DFT results

- YSn4 [Imma]: r²SCAN formation energy -0.3 eV/atom
- hexagonal NaO<sub>8</sub>U<sub>3</sub> [P-62m]: r²SCAN+U formation energy -3.3 eV/atom
- monoclinic C<sub>12</sub>H<sub>17</sub>NO<sub>6</sub> [P2<sub>1</sub>]: r²SCAN+rVV10 formation energy -0.4 eV/atom
- monoclinic HfNb<sub>4</sub>Ta [C2/m]: r²SCAN formation energy 0.0 eV/atom
- monoclinic AuCs<sub>4</sub>CuP<sub>2</sub> [C2/m]: r²SCAN+rVV10 formation energy -0.5 eV/atom
- cubic P<sub>4</sub>SiSr<sub>4</sub> [P-43n]: r²SCAN+rVV10 formation energy -1.2 eV/atom
- tetragonal Al<sub>2</sub>Pd<sub>4</sub>ScTi [P4/mmm]: r²SCAN formation energy -0.9 eV/atom
- AgInGa2Br8 [P-3]: r²SCAN+rVV10 formation energy -0.8 eV/atom
- tetragonal Br<sub>2</sub>ClCsSr [P4/mbm]: r²SCAN+rVV10 formation energy -2.4 eV/atom
- Zr2Co2Si [Cmmm]: r²SCAN formation energy -0.4 eV/atom
- TiV4W5 [P4/mmm]: r²SCAN formation energy 0.0 eV/atom
- C14H6BiClN2O4 [P-1]: r²SCAN+rVV10 formation energy -0.3 eV/atom
- monoclinic RbScSnTe<sub>3</sub> [P2<sub>1</sub>/m]: r²SCAN+rVV10 formation energy -1.1 eV/atom
- orthorhombic C<sub>6</sub>H<sub>3</sub>OP [Pnma]: r²SCAN+rVV10 formation energy 0.4 eV/atom
- rhombohedral Ag<sub>6</sub>Br<sub>12</sub>Mn [R-3]: r²SCAN+U+rVV10 formation energy -0.4 eV/atom
- rhombohedral AlCu<sub>4</sub>LaSc<sub>2</sub> [R-3m]: r²SCAN formation energy -0.2 eV/atom
- monoclinic K<sub>3</sub>S<sub>6</sub>Sn<sub>2</sub>U [C2/m]: r²SCAN+rVV10 formation energy -1.3 eV/atom
- monoclinic FeNi<sub>6</sub>Pd<sub>2</sub> [C2/m]: r²SCAN formation energy 0.0 eV/atom
- monoclinic CaPdSr [P2<sub>1</sub>/c]: r²SCAN formation energy -0.5 eV/atom
- trigonal ILaPt [P-3m1]: r²SCAN+rVV10 formation energy -1.4 eV/atom
- C19H15NO3S [P-1]: r²SCAN+rVV10 formation energy -0.2 eV/atom
- trigonal CeHPdSb [P3m1]: r²SCAN formation energy -0.9 eV/atom
- tetragonal CoPdSb [P4/nmm]: r²SCAN formation energy -0.1 eV/atom
- orthorhombic CuF<sub>8</sub>Ni<sub>2</sub>Sr [Cmmm]: r²SCAN+U formation energy -2.6 eV/atom
- tetragonal Al<sub>5</sub>HfRu [P4/mmm]: r²SCAN formation energy -0.5 eV/atom
- orthorhombic Ni<sub>5</sub>Zn<sub>2</sub> [Cccm]: r²SCAN formation energy 0.0 eV/atom
- SrAl2O4 [Pnma]: r²SCAN formation energy -3.2 eV/atom [expt.: SrAl2O4 (P21): formation enthalpy = -554.98 kcal/mol (298 K)]
- Ti5Rh2In4 [Pbam]: r²SCAN formation energy -0.5 eV/atom
- tetragonal Co<sub>2</sub>InNb [P4/mmm]: r²SCAN formation energy -0.1 eV/atom
- rhombohedral PdRh<sub>2</sub>Ru [R-3m]: r²SCAN formation energy 0.0 eV/atom
- orthorhombic BiCuPdTe<sub>3</sub> [P2<sub>1</sub>2<sub>1</sub>2<sub>1</sub>]: r²SCAN+rVV10 formation energy -0.2 eV/atom
- orthorhombic Au<sub>8</sub>Sr<sub>3</sub> [Immm]: r²SCAN formation energy -0.6 eV/atom